DFT results

optB86b-vdW predicts that Mn at the Fe position in FeAl6 [#63] (1 of 4 replaced) has an average DOS within approximately ±0.4 eV of the Fermi level of 0.321 states/eV per atom.

HSE06 gives Ti2NbRu6Al3 [#164] an average DOS within approximately ±0.4 eV of the Fermi level of 0.558 states/eV per atom.

HSE06 gives Tl at the Al position in Ti3AlC [#166] (1 of 7 replaced) an average DOS within approximately ±0.4 eV of the Fermi level of 0.448 states/eV per atom.

PBEsol gives Te at the Se position (site 1 of 2) in Y8C3NSe4 [#166] (1 of 8 replaced) an average DOS within approximately ±0.4 eV of the Fermi level of 0.175 states/eV per atom.

SOGGA gives Cd at the In position (site 1 of 2) in CrAu12In3 [#123] (1 of 6 replaced) an average DOS within approximately ±0.4 eV of the Fermi level of 0.383 states/eV per atom, a spin polarization P close to the Fermi level of 1.66 %, a total magnetic moment per cell of 8.472 Bohr magnetons and a maximum local spin moment of 3.641 Bohr magnetons.

r2SCAN predicts that a neutral In vacancy in YScZnIn [#216] (cell size N_atoms = 32) has an average DOS within approximately ±0.4 eV of the Fermi level of 0.734 states/eV per atom.

OFR2 predicts that Sc8Ru2Al [#8] has an average DOS within approximately ±0.4 eV of the Fermi level of 0.814 states/eV per atom.

r2SCAN+D3(BJ)-ATM gives Hg at the Zn position in Ti2ZnN MAX phase (with 25% mercury) an average DOS within approximately ±0.4 eV of the Fermi level of 0.486 states/eV per atom.

r2SCAN predicts that B2 RhIn has an average DOS within approximately ±0.4 eV of the Fermi level of 0.450 states/eV per atom.

r2SCAN predicts that a neutral Se interstitial in YZrPSe [R3m] (28-atom cell) has an average DOS within approximately ±0.4 eV of the Fermi level of 0.336 states/eV per atom.

PBEsol gives Sc5MoN6 [#12] an average DOS within approximately ±0.4 eV of the Fermi level of 0.362 states/eV per atom, a G_VRH of 172.3 GPa, a Young's modulus (Voigt–Reuss–Hill average) of 416.4 GPa, a VRH Poisson's ratio of 0.208, a polycrystalline longitudinal elastic wave velocity vl of 9.458 km s⁻¹ and a transverse wave speed cT in a polycrystalline solid of 5.742 km s⁻¹.

TM gives a neutral Mo vacancy (site 1 of 2) in Ta2Mo2Se5Te3 [#1] (cell size N_atoms = 24) an average DOS within approximately ±0.4 eV of the Fermi level of 0.569 states/eV per atom.

LDA gives RuPd3Si3Ge [#6] an average DOS within approximately ±0.4 eV of the Fermi level of 0.299 states/eV per atom.

HSE06 predicts that Zr2CoPtCu2Al2 [#115] has an average DOS within approximately ±0.4 eV of the Fermi level of 0.455 states/eV per atom.

r2SCAN+rVV10 gives a neutral Si-on-Ni antisite defect (site 2 of 5) in CoNi5Si6 [#25] (cell size N_atoms = 48) an average DOS within approximately ±0.4 eV of the Fermi level of 0.305 states/eV per atom.

MGGAC gives a neutral Cu vacancy (next to 3 Al and 6 Y) in YCuAl [P-62m] (27-atom cell) an average DOS within approximately ±0.4 eV of the Fermi level of 0.527 states/eV per atom.

PBEsol gives Sc4Ag2ZnAl [#166] an average DOS within approximately ±0.4 eV of the Fermi level of 0.960 states/eV per atom.

LDA predicts that a neutral Y-on-Pd antisite in YPd2Al [P63/mmc] (32-atom cell) has an average DOS within approximately ±0.4 eV of the Fermi level of 0.561 states/eV per atom.

PBEsol predicts that Na at the Ca position in SrCaAg3 [#63] (1 of 6 replaced) has an average DOS within approximately ±0.4 eV of the Fermi level of 0.443 states/eV per atom.

SCAN+rVV10 predicts that Cd at the Ga position (site 7 of 7) in Ga7AlN5As3 [#1] (1 of 14 replaced) has an average DOS within approximately ±0.4 eV of the Fermi level of 0.070 states/eV per atom.

vdW-DF-cx predicts that Sb at the Ge position (next to 4 Ir and 2 Pt) in Ir3PtGe4 [#6] (1 of 16 replaced) has an average DOS within approximately ±0.4 eV of the Fermi level of 0.313 states/eV per atom.

HSE06 predicts that Zn at the Al position (site 3 of 3) in Y2RhAl8 [#123] (with 3.12% zinc) has an average DOS within approximately ±0.4 eV of the Fermi level of 0.246 states/eV per atom.

r2SCAN+SOC gives GaSn2Bi [#122] an average DOS within approximately ±0.4 eV of the Fermi level of 0.138 states/eV per atom.

rVV10 predicts that Cu at the Co position in TaRhCo4 [#216] (1 of 16 replaced) has an average DOS within approximately ±0.4 eV of the Fermi level of 1.332 states/eV per atom, a spin polarization P close to the Fermi level of -53.48 %, a total magnetic moment per cell of 20.84 Bohr magnetons and a maximum local spin moment of 1.423 Bohr magnetons.

r2SCAN gives IrGe [#62] an average DOS within approximately ±0.4 eV of the Fermi level of 0.486 states/eV per atom.

HSE06 gives Co substituting for Fe in FePd3 [P63/mmc] (1 in 6) an average DOS within approximately ±0.4 eV of the Fermi level of 0.435 states/eV per atom, a spin polarization P close to the Fermi level of -47.10 %, a total magnetic moment per cell of 24.43 Bohr magnetons and a maximum local spin moment of 3.812 Bohr magnetons.

HISS predicts that La6Ge3I5 [#2] has an average DOS within approximately ±0.4 eV of the Fermi level of 0.204 states/eV per atom.

r2SCAN predicts that a neutral Ga-on-Ir antisite defect in Zr3Ir2NiZn2Ga [#8] (cell size N_atoms = 27) has an average DOS within approximately ±0.4 eV of the Fermi level of 0.541 states/eV per atom.

optB88-vdW predicts that a neutral W vacancy (site 3 of 3) in Ta2W3S9Se [#160] (cell size N_atoms = 45) has an average DOS within approximately ±0.4 eV of the Fermi level of 0.337 states/eV per atom.

HSE06 gives Sr3Au4Cu2 [#12] an average DOS within approximately ±0.4 eV of the Fermi level of 0.327 states/eV per atom.

HSE06 gives Sn at the Al position in Zr3AlC2 MAX phase (1 of 6 replaced) an average DOS within approximately ±0.4 eV of the Fermi level of 0.213 states/eV per atom.

MS0 predicts that Sn substituting for In (10-fold site) in AgIn3 [Pm-3m] (1 in 18) has an average DOS within approximately ±0.4 eV of the Fermi level of 0.370 states/eV per atom.